Task: estimate the WC result for calcite-type VBO3 [R-3c] (spins alternating (0001) planes).
Answer: largest spin moment on one atom 1.640 μB